Computed values

r²SCAN gives an extra Rh atom in organosilicate glass (SiCOH), CH2 bridge fraction 25% (charge q = 0, average of all cells) (remark: the glass is a bond-switching model) a Bader charge of Rh (at the start of migration) of -0.01 e, a net spin moment (at the start of migration) of 1 μB, a distance from Rh to its nearest atom (at the start of migration) of 1.86 Å and a strain energy of the glass (at the start of migration) of 4.11 eV. HSE06 on r2SCAN geometries gives an H atom (neighbours Zn at 1.54 Å (which has 3 O), Ga at 1.83 Å (4 O); nearest O at 2.22 and 2.55 Å) at an O vacancy with one H 3.3 Å away (charge -1; as H on metal; the missing O was bonded to 2 Ga and 1 Zn; the metals nearest to the vacant site are Ga at 1.6 Å, In at 2.0 Å, Ga at 2.2 Å, Zn at 3.3 Å and In at 3.7 Å) in amorphous mixed oxide of indium, gallium and zinc in the atomic proportions 10:1:1 (remark: such values missed their lab check, which had only other elements; a learned potential made the glass; it may ionize in a larger cell; metals trap two of the electrons, and in HSE06 such forms are almost never as stable as charge +1; includes a lasting rearrangement of the glass) a quadrupole coupling C_Q of ²H of 0.085 MHz and a field-gradient asymmetry η of 0.29. RPBE gives C diffusion along the Σ9 (221)[1-10] symmetric tilt grain boundary in fcc Ag (remark: the same calculation in r2SCAN missed its lab check) an energy of the substitutional C above the most stable state of C there of 0.41 eV and an energy of the interstitial C above the most stable state of C there of 0.00 eV. rev-vdW-DF2 predicts that the reaction Ir(CH2CHCHCH2)(Cp)* → Ir(cyclo[CCHCHCHCH])(CH2CHCHCH2)* + H* on Ir(211) precovered with 7.7 O per nm² (slab area 1.82 × 10⁻¹⁴ cm² per cell) (remark: this method missed its lab check on clean surfaces' barriers) has an activation barrier from the adsorbed reactant of 1.20 eV, an energy of the transition state relative to the gas-phase reactant of -1.14 eV and an energy of the transition state less that on the clean surface, both relative to the gas of 3.02 eV. HSE06-D3(BJ)//r2SCAN+rVV10 with a ωB97M-V cluster correction gives the etch step (*Ge)SiF3 + HF(g) + H2O(g) → *GeH + H2O(g) + SiF4(g) (HF breaking the last Si-Ge back bond, with H2O as the proton's relay) on H-terminated Ge(111) (one H per surface Ge atom) (simulation box with 1.25 nm² in-plane area) (remark: not checked against measurements; other bonds change too) a reaction energy (from the separated reactants to the separated products) of -1.04 eV, a reaction energy (from the separated reactants to the adsorbed products, before desorption) of -1.49 eV and a desorption energy of both gaseous products of 0.45 eV. r²SCAN gives a Ga atom (bonded to 5 O at 1.88 to 2.08 Å) in amorphous ternary oxide containing indium and gallium in a mole ratio of 1 to 5 (undefected host, quenched structure no. 8) (remark: such values missed their lab check; a learned potential made the glass) a quadrupole coupling C_Q of ⁷¹Ga of -13.1 MHz and a field-gradient asymmetry η of 0.73. HSE06 ΔSCF on r2SCAN+rVV10 geometries predicts that a C atom (in C12H33N4Zr; bonded to 2 H, N and C; one of 4 alike) of reacted Zr(NEtMe)4 (turned into C12H33N4Zr (with H from the slab, on O)) on amorphous Al2O3 with a surface OH density of 7.2 nm⁻² (0.45 nm⁻² coverage) (remark: not checked against measurements; one small patch, and a learned potential made the glass; the surface is metastable, as it has a lower form; other products may be lower) has a core-level C 1s binding-energy shift (relative to C bonded to 2 H, N and C in gaseous Zr(NEtMe)4) of 0.03 eV. r2SCAN+rVV10 gives the reaction LaBr* + Cl* + HBr(g) → LaBr2* + HCl(g) at a top La atom (originally bonded to 8 Cl) on LaCl3 surface with (10-10) orientation (periodic surface cell, 1.96 nm² in area) (remark: not checked against measurements) a reaction energy of the ligand's uptake of -0.09 eV. LDA on r2SCAN+rVV10 geometries predicts that a ferroelectric Pca2_1 HfO2(111) film sandwiched between Ru(0001) electrodes under short-circuit conditions (6 cation planes thick, hcp Ru strained to fit the film, abrupt single-domain model, polarization counted from cubic fluorite, with 1/2 O removed for each outermost cation at its top interface, polarized toward the top interface) (remark: the same calculation in HSE06 missed its lab check) has an electron barrier (interface that the polarization points away from) of 1.65 eV, an electron barrier (interface that the polarization points toward) of 1.50 eV, a hole barrier (interface that the polarization points away from) of 2.61 eV and a hole barrier (interface that the polarization points toward) of 2.76 eV. PBE0-D3(BJ)//ωB97X-D3(BJ) predicts that the Nb(CH3O)3F2···CH3OH precursor complex on the gas-phase protolysis pathway to Nb(CH3O)4F + HF (total electron spin 0) (remark: not checked against measurements) has an enthalpy at 298 K relative to the separated reactants of -60.8 kJ/mol. PBEsol ΔSCF on r2SCAN+rVV10 geometries gives an O atom (bonded to H and P; donating an H bond to O; one of 2 alike) of intact adsorbed BuPO3H2 on Ru(0001) with a quarter monolayer of atomic oxygen adsorbed at hcp hollows in a (2×2) arrangement (0.57 nm⁻² coverage) (remark: not checked against measurements) a core-level O 1s binding-energy shift (relative to O bonded to H and P in gaseous BuPO3H2, after adding the adsorbate-free surface's work function) of -1.48 eV. r²SCAN predicts that a Ga atom (bonded to 5 O; 3.88 Å from the defect) at interstitial H (charge -1; as H on metal; nearest metals Ga at 1.7 Å, Zn at 1.8 Å, Ga at 2.8 Å, Ga at 3.0 Å and Ga at 3.1 Å) in amorphous mixed oxide of indium, gallium and zinc in the atomic proportions 1:4:1 (remark: such values missed their lab check; a learned potential made the glass; usually not the lowest form at this charge) has a quadrupole coupling C_Q of ⁷¹Ga of -17.7 MHz and a field-gradient asymmetry η of 0.70.